Relaxed structures from a DFT study of Al on Y's site in Y2O3 (Ia-3)

They can include metastable forms and reference structures, such as a clean host or a free molecule. Learned potentials proposed many of the starting structures, and made any amorphous part.

A periodic cell (AlO96Y63), relaxed in HSE06:
160
Lattice="0 -10.6089 -10.6089 -10.6089 10.6089 0 10.6089 0 -10.6089" pbc="T T T"
O 6.8 -6.687 -20.176
O 9.593 -9.126 -19.849
O 1.387 -1.024 -19.697
Y 7.615 -5.304 -18.567
Y -2.298 0.004 -18.577
Y 5.313 -2.648 -18.222
Y 0.004 2.652 -18.219
O 9.233 -6.342 -17.395
O 3.929 -4.257 -17.404
O 1.381 1.05 -17.391
O 6.354 -6.793 -17.294
O 1.042 -3.809 -17.288
O -1.056 -1.488 -17.296
O 6.8 -3.92 -16.957
O 3.823 -1.384 -16.956
O -1.496 1.384 -16.957
Y 7.948 -7.61 -15.909
Y 5.308 -5.306 -15.914
Y 2.651 -3.003 -15.916
Y -2.662 -2.298 -15.915
Y -0.006 0.002 -15.913
Y 2.649 2.306 -15.909
O 3.813 -6.702 -14.867
O -1.492 -3.913 -14.875
O 9.126 -3.92 -14.864
O 1.484 -1.381 -14.873
O -3.88 1.374 -14.868
O 4.258 -3.822 -14.533
O -4.28 -1.493 -14.529
O 6.368 -1.488 -14.529
O 1.04 1.489 -14.53
O -1.045 3.817 -14.533
O 6.669 -6.367 -14.416
O 1.378 -4.265 -14.416
O -1.397 -1.036 -14.422
O 3.924 1.045 -14.422
O 3.761 -9.647 -14.303
Y 5.265 -7.969 -13.605
Y -0.008 -2.651 -13.615
Y -2.308 -5.304 -13.261
Y 2.996 -5.309 -13.266
Y -3.025 0.001 -13.262
Y 2.3 0.001 -13.262
Y 7.625 0.001 -13.262
Y -2.308 5.306 -13.263
Y 0.033 -7.998 -12.987
Y 5.306 -2.652 -12.917
Y -5.344 -2.638 -12.919
Y -0.008 2.652 -12.909
O -6.848 -0.961 -12.221
O 1.39 -6.414 -12.109
O 6.673 -4.259 -12.1
O -3.939 -4.24 -12.108
O 3.924 -1.044 -12.102
O -1.397 1.038 -12.102
O 1.378 4.267 -12.108
O 1.719 -9.466 -12.014
O 4.261 -6.794 -11.988
O -1.045 -3.816 -11.991
O 1.04 -1.488 -11.995
O -4.28 1.494 -11.995
O 6.368 1.49 -11.995
O 4.258 3.824 -11.991
O -1.077 6.765 -12
O -1.483 -6.687 -11.661
O 3.805 -3.928 -11.66
O -3.88 -1.373 -11.656
O 6.799 -1.378 -11.659
O 1.484 1.383 -11.651
O -1.493 3.915 -11.649
Y 2.672 -7.655 -10.66
Y -5.301 -5.302 -10.61
Y 0.001 -5.327 -10.621
Y 5.3 -5.3 -10.61
Y -2.661 -2.997 -10.615
Y -7.996 -2.308 -10.611
Y 2.649 -2.305 -10.615
Y -5.35 0.024 -10.626
Y -0.006 0 -10.611
Y 5.314 0.002 -10.615
Y -2.662 2.3 -10.609
Y 7.986 2.303 -10.615
Y 2.651 3.004 -10.608
Y -0.005 5.31 -10.611
Y -2.648 7.609 -10.614
O 1.491 -3.935 -9.562
O -1.496 -1.382 -9.568
O -6.822 1.378 -9.56
O 3.823 1.386 -9.568
O -3.823 3.922 -9.563
O -1.483 9.238 -9.576
O 1.491 6.677 -9.547
O 1.061 -6.834 -9.259
O -6.342 -1.48 -9.254
O -4.255 -3.815 -9.23
O 4.263 -1.491 -9.236
O -1.056 1.489 -9.228
O 1.042 3.81 -9.236
O -4.266 6.795 -9.227
O -1.376 -4.266 -9.129
O 1.381 -1.048 -9.133
O -3.948 1.033 -9.133
O 6.693 1.045 -9.124
O -6.701 4.245 -9.142
O 3.929 4.259 -9.12
O -1.384 6.354 -9.12
Y 0.004 -2.65 -8.305
Y 5.313 2.649 -8.302
Y -5.311 2.653 -8.304
Y 0 7.964 -8.309
Y 2.308 -5.304 -7.958
Y 3.001 0.006 -7.973
Y -3.002 5.305 -7.958
Y 2.307 5.305 -7.958
Y -7.607 -0.005 -7.943
Y -2.298 -0.002 -7.947
Y 0 2.646 -7.606
Y -5.311 7.958 -7.611
O -3.916 -1.044 -6.791
O 1.387 1.025 -6.828
O -1.384 4.257 -6.795
O -6.701 6.366 -6.773
O -3.948 9.577 -6.782
O 1.061 -3.773 -6.656
O -1.016 -1.481 -6.675
O -6.346 1.492 -6.679
O 4.267 1.482 -6.661
O -4.266 3.815 -6.688
O 3.787 -1.377 -6.355
O -9.118 3.936 -6.353
O 1.491 3.933 -6.368
O -3.823 6.688 -6.352
O -1.483 1.372 -6.34
Y 0.001 -5.28 -5.295
Y -2.623 -2.302 -5.3
Y -5.295 -0.001 -5.3
Y 0.042 0.05 -5.253
Y 5.259 -0.022 -5.29
Y 2.613 2.31 -5.304
Y -2.648 3.001 -5.301
Y -5.309 5.302 -5.305
Y -0.005 5.3 -5.304
Y -7.937 7.656 -5.255
O -3.81 1.379 -4.256
O -6.804 3.929 -4.255
O 0.895 1.695 -4.124
O 1.719 -1.142 -3.901
O -1.077 3.845 -3.915
O -6.347 6.796 -3.928
O -1.341 -1.041 -3.81
O -3.936 4.261 -3.815
O -9.219 6.415 -3.806
Y -5.303 2.653 -2.998
Y 0.033 -2.61 -2.928
Al 2.569 0.001 -2.653
Y -7.612 5.311 -2.649
O -1.341 1.043 -1.496
O -9.714 8.915 -1.182
O -6.796 6.704 -1.048
Y -10.567 10.561 -0.053

A periodic cell (AlO96Y63), relaxed in HSE06:
160
Lattice="0 -10.6089 -10.6089 -10.6089 10.6089 0 10.6089 0 -10.6089" pbc="T T T"
O 6.802 -6.689 -20.176
O 9.595 -9.128 -19.848
O 1.389 -1.025 -19.696
Y 7.617 -5.305 -18.566
Y -2.296 0.002 -18.577
Y 5.315 -2.649 -18.221
Y 0.006 2.65 -18.218
O 9.235 -6.343 -17.395
O 3.931 -4.259 -17.403
O 1.384 1.048 -17.39
O 6.357 -6.794 -17.294
O 1.044 -3.81 -17.288
O -1.054 -1.489 -17.296
O 6.802 -3.922 -16.956
O 3.826 -1.386 -16.955
O -1.494 1.383 -16.956
Y 7.95 -7.612 -15.909
Y 5.31 -5.307 -15.914
Y 2.653 -3.004 -15.915
Y -2.66 -2.3 -15.914
Y -0.004 0 -15.913
Y 2.652 2.305 -15.909
O 3.816 -6.704 -14.866
O -1.49 -3.915 -14.874
O 9.128 -3.922 -14.863
O 1.486 -1.383 -14.872
O -3.878 1.373 -14.868
O 4.26 -3.824 -14.533
O -4.277 -1.494 -14.529
O 6.371 -1.49 -14.529
O 1.042 1.488 -14.529
O -1.043 3.816 -14.533
O 6.672 -6.368 -14.416
O 1.38 -4.267 -14.415
O -1.395 -1.038 -14.422
O 3.926 1.044 -14.422
O 3.764 -9.648 -14.302
Y 5.267 -7.971 -13.604
Y -0.005 -2.652 -13.614
Y -2.305 -5.306 -13.26
Y 2.999 -5.311 -13.266
Y -3.023 -0.001 -13.261
Y 2.302 -0.001 -13.261
Y 7.627 -0.001 -13.261
Y -2.305 5.304 -13.263
Y 0.035 -7.999 -12.986
Y 5.308 -2.653 -12.916
Y -5.342 -2.64 -12.919
Y -0.005 2.651 -12.909
O -6.845 -0.962 -12.221
O 1.392 -6.415 -12.108
O 6.675 -4.261 -12.099
O -3.937 -4.242 -12.107
O 3.926 -1.045 -12.101
O -1.395 1.036 -12.101
O 1.38 4.265 -12.108
O 1.721 -9.468 -12.013
O 4.264 -6.796 -11.987
O -1.043 -3.817 -11.99
O 1.042 -1.489 -11.994
O -4.277 1.493 -11.994
O 6.371 1.488 -11.994
O 4.26 3.822 -11.99
O -1.075 6.763 -12
O -1.481 -6.689 -11.66
O 3.808 -3.929 -11.66
O -3.878 -1.374 -11.655
O 6.802 -1.379 -11.658
O 1.486 1.381 -11.651
O -1.49 3.913 -11.649
Y 2.675 -7.656 -10.659
Y -5.299 -5.303 -10.609
Y 0.003 -5.329 -10.62
Y 5.303 -5.302 -10.61
Y -2.659 -2.998 -10.614
Y -7.994 -2.31 -10.611
Y 2.652 -2.306 -10.614
Y -5.347 0.022 -10.625
Y -0.004 -0.002 -10.61
Y 5.316 0.001 -10.614
Y -2.66 2.298 -10.609
Y 7.988 2.302 -10.614
Y 2.653 3.003 -10.608
Y -0.002 5.309 -10.61
Y -2.645 7.608 -10.614
O 1.493 -3.937 -9.561
O -1.494 -1.384 -9.567
O -6.82 1.377 -9.56
O 3.826 1.384 -9.568
O -3.82 3.921 -9.562
O -1.481 9.237 -9.575
O 1.493 6.676 -9.546
O 1.063 -6.836 -9.258
O -6.34 -1.481 -9.254
O -4.252 -3.816 -9.229
O 4.265 -1.492 -9.236
O -1.054 1.487 -9.227
O 1.044 3.809 -9.235
O -4.264 6.794 -9.227
O -1.374 -4.267 -9.128
O 1.384 -1.05 -9.133
O -3.946 1.032 -9.132
O 6.696 1.044 -9.124
O -6.699 4.243 -9.142
O 3.931 4.257 -9.12
O -1.382 6.352 -9.119
Y 0.006 -2.651 -8.304
Y 5.315 2.648 -8.302
Y -5.308 2.651 -8.304
Y 0.003 7.963 -8.308
Y 2.31 -5.305 -7.957
Y 3.004 0.005 -7.972
Y -3 5.304 -7.957
Y 2.309 5.304 -7.957
Y -7.605 -0.006 -7.942
Y -2.296 -0.004 -7.946
Y 0.003 2.645 -7.606
Y -5.308 7.956 -7.61
O -3.913 -1.045 -6.79
O 1.389 1.024 -6.827
O -1.382 4.255 -6.795
O -6.699 6.365 -6.772
O -3.946 9.576 -6.782
O 1.063 -3.775 -6.656
O -1.014 -1.483 -6.675
O -6.343 1.491 -6.678
O 4.269 1.48 -6.66
O -4.264 3.814 -6.687
O 3.789 -1.378 -6.354
O -9.116 3.935 -6.353
O 1.493 3.932 -6.368
O -3.82 6.687 -6.352
O -1.481 1.371 -6.339
Y 0.003 -5.282 -5.294
Y -2.621 -2.303 -5.3
Y -5.293 -0.002 -5.299
Y 0.044 0.048 -5.252
Y 5.262 -0.024 -5.289
Y 2.615 2.308 -5.303
Y -2.645 3 -5.3
Y -5.306 5.3 -5.304
Y -0.003 5.299 -5.304
Y -7.934 7.655 -5.255
O -3.807 1.378 -4.256
O -6.801 3.928 -4.254
O 0.897 1.694 -4.124
O 1.721 -1.143 -3.901
O -1.075 3.844 -3.914
O -6.345 6.794 -3.927
O -1.339 -1.043 -3.81
O -3.934 4.259 -3.815
O -9.217 6.414 -3.806
Y -5.3 2.652 -2.998
Y 0.035 -2.611 -2.928
Al 2.571 -0.001 -2.652
Y -7.61 5.309 -2.648
O -1.339 1.041 -1.496
O -9.712 8.913 -1.181
O -6.793 6.702 -1.048
Y -10.565 10.56 -0.053
